Computed values

According to r²SCAN, α-quartz-type boron arsenate (at a temperature of 300 K) has a median phonon MFP for thermal transport of 89 nm, a thermal-conductivity-weighted median phonon group velocity of 3.8 km/s and a median lifetime of heat-carrying phonons of 16 ps.
According to r²SCAN, orthorhombic BeZnSe2 (No. 31) (at a temperature of 300 K) has a median phonon MFP for thermal transport of 140 nm, a thermal-conductivity-weighted median phonon group velocity of 2.4 km/s and a median lifetime of heat-carrying phonons of 51 ps.